Calculated properties

r²SCAN predicts that WC in P-6m2 (WC-type structure, under a constant hydrostatic tension of 2 GPa, in shear on (0001) along [1-100], other stresses relaxed, stress and strain counted from the hydrostatic state) has a shortest W–C bond length at peak stress among bonds present in the unstrained crystal of 2.08 Å and a maximum W–C bond length at peak stress (bonds as defined in the unstrained crystal) of 2.49 Å.